Computed values

Crystal	Space group	Case	Theory	Remark	Result
CuSnO2	-	2D slab, -1.5% biaxial strain in its plane	DFT (PBE)	-	strain energy 6.480 meV atom⁻¹
cubic perovskite lanthanum titanium trioxide	-	-2.4% biaxial strain in the (001) plane	r2SCAN meta-GGA	doubtful	strain energy 16.44 meV atom⁻¹
KGe3P3	No. 26	+1.2% biaxial strain in the (001) plane	BLYP+D3	-	strain energy 1.269 meV atom⁻¹; mean in-plane stress σ_∥ (positive = tensile) 0.649 GPa
NaLiMo2O4	C2/m	-0.8% biaxial strain in the (100) plane	DFT (PBEsol)	-	strain energy 1.974 meV atom⁻¹; mean in-plane stress σ_∥ (positive = tensile) -3.596 GPa
brookite titanium(IV) oxide	-	+1.8% shear strain between [010] and [001]	Buckingham (force field)	-	strain energy 1.691 meV atom⁻¹; shear stress τ 2.843 GPa
K2Te	Fm-3m	+4.5% shear strain between [001] and [110]	PET-MAD-S 1.6+D3(BJ) (machine-learned potential)	-	strain energy 1.724 meV atom⁻¹; shear stress τ 0.290 GPa
GaS (gallium monosulfide)	-	2D slab, +1.5% uniaxial strain in its plane, at right angles to a shortest lattice vector	DFT (PBE)	-	strain energy 1.379 meV atom⁻¹; 2D uniaxial stress σ (positive in tension) 1.128 N/m
MgCuPCl	No. 25	+0.75% uniaxial strain along [100]	SevenNet-0 (machine-learned potential)	-	strain energy 0.082 meV atom⁻¹; longitudinal stress in uniaxial tension (+) or compression (−) 0.161 GPa
Na4CuPdF8	No. 2	-1.6% biaxial strain in the (100) plane	MACE-MPA-0 (machine-learned potential)	-	strain energy 1.223 meV atom⁻¹; mean in-plane stress σ_∥ (positive = tensile) -0.887 GPa
MgPbZr2S6	No. 25	-1% biaxial strain in the (100) plane	DFT (PBEsol)	doubtful: the cells may differ in a second way, such as a distortion that only some of them made, so their differences needn't come from the stated change	strain energy 1.264 meV atom⁻¹; mean in-plane stress σ_∥ (positive = tensile) -0.788 GPa
Ge2Si3	No. 166	+1.5% biaxial strain in the (11-20) plane	Tersoff (force field)	-	strain energy 5.433 meV atom⁻¹; mean in-plane stress σ_∥ (positive = tensile) 2.699 GPa
MnFe2Co8Ni	No. 35	-3.6% biaxial strain in the (001) plane	SevenNet-l3i5 (machine-learned potential)	-	strain energy 12.42 meV atom⁻¹; mean in-plane stress σ_∥ (positive = tensile) -5.332 GPa
SiGe	No. 164	+2.4% biaxial strain in the (11-20) plane, other dimensions held	BLYP	-	strain energy 11.80 meV atom⁻¹; mean in-plane stress σ_∥ (positive = tensile) 3.253 GPa
B2NP	P3m1	+1% uniaxial strain along [1-100], other dimensions held	DFT (PBEsol)	-	strain energy 1.190 meV atom⁻¹; longitudinal stress in uniaxial tension (+) or compression (−) 4.444 GPa
vacancy-ordered double perovskite caesium hafnium chloride	-	+3% biaxial strain in the (110) plane	PET-OMat-S+D3(BJ) (machine-learned potential)	-	strain energy 3.543 meV atom⁻¹; mean in-plane stress σ_∥ (positive = tensile) 0.587 GPa
ScInN2	No. 123	-1% uniaxial strain along [100]	PET-MAD-S 1.6 (machine-learned potential)	-	strain energy 1.297 meV atom⁻¹; longitudinal stress in uniaxial tension (+) or compression (−) -3.493 GPa
WSeTe	-	2D slab, +1.6% biaxial strain in its plane	DFT (PBE)	-	strain energy 6.240 meV atom⁻¹; average in-plane stress (tensile positive) 1.819 N/m
tetragonal calcium titanium trioxide	-	-2% biaxial strain in the (001) plane	rigid-ion Morse (force field)	-	strain energy 8.355 meV atom⁻¹; mean in-plane stress σ_∥ (positive = tensile) -6.119 GPa
Al2Cu	No. 164	+2% biaxial strain in the (0001) plane	EAM (force field)	-	strain energy 8.018 meV atom⁻¹; mean in-plane stress σ_∥ (positive = tensile) 4.419 GPa
TaNbCo4	No. 164	+1% biaxial strain in the (0001) plane	MACE-MPA-0 (machine-learned potential)	-	strain energy 2.476 meV atom⁻¹; mean in-plane stress σ_∥ (positive = tensile) 3.073 GPa
In2GaN3	Cm	-1% biaxial strain in the (010) plane	PET-MAD-S 1.6 (machine-learned potential)	-	strain energy 2.316 meV atom⁻¹; mean in-plane stress σ_∥ (positive = tensile) -2.687 GPa
CdHgS2	No. 115	+4.5% shear strain between [110] and [001]	CHGNet 0.3.0+D3(BJ) (machine-learned potential)	-	strain energy 2.084 meV atom⁻¹; shear stress τ 0.480 GPa
Sn6Ge3Si	No. 160	+1.6% biaxial strain in the (0001) plane, other dimensions held	MACE-MPA-0 (machine-learned potential)	-	strain energy 4.662 meV atom⁻¹; mean in-plane stress σ_∥ (positive = tensile) 1.480 GPa
β-carborundum	-	-1.5% uniaxial strain along [001], other dimensions held	PET-OMAD-S (machine-learned potential)	-	strain energy 2.696 meV atom⁻¹; longitudinal stress in uniaxial tension (+) or compression (−) -5.590 GPa
ZrTi3N4	No. 166	+3% biaxial strain in the (0001) plane	GFN1-xTB (tight binding)	-	strain energy 23.64 meV atom⁻¹; mean in-plane stress σ_∥ (positive = tensile) 11.46 GPa
α-sodium cobalt oxide	-	+2% uniaxial strain along [1-100]	DFT (PBEsol)	-	strain energy 3.067 meV atom⁻¹; longitudinal stress in uniaxial tension (+) or compression (−) 5.519 GPa
TlAlF4 (thallium tetrafluoroaluminate)	No. 123	-1.5% uniaxial strain along [001]	DFT (PBEsol)	-	strain energy 1.107 meV atom⁻¹; longitudinal stress in uniaxial tension (+) or compression (−) -1.230 GPa
chalcostibite CuSbS2	Pnma	+1.6% biaxial strain in the (001) plane, other dimensions held	MACE-MPA-0+D3(BJ) (machine-learned potential)	-	strain energy 3.869 meV atom⁻¹; mean in-plane stress σ_∥ (positive = tensile) 1.858 GPa
Na2SrV4O12	P4/nbm	+3% uniaxial strain along [110], other dimensions held	MACE-MPA-0 (machine-learned potential)	-	strain energy 2.902 meV atom⁻¹; longitudinal stress in uniaxial tension (+) or compression (−) 1.968 GPa
In3Na5O4	Pmm2	+1% uniaxial strain along [010], other dimensions held	revPBE	-	strain energy 0.286 meV atom⁻¹; longitudinal stress in uniaxial tension (+) or compression (−) 0.470 GPa
Mg3Zn2O5	No. 12	-3% uniaxial strain along [001]	DFT (PBEsol)	-	strain energy 7.829 meV atom⁻¹; longitudinal stress in uniaxial tension (+) or compression (−) -8.460 GPa
GeSi13	No. 160	-1% uniaxial strain along [1-100]	MACE-MPA-0 (machine-learned potential)	-	strain energy 0.804 meV atom⁻¹; longitudinal stress in uniaxial tension (+) or compression (−) -1.262 GPa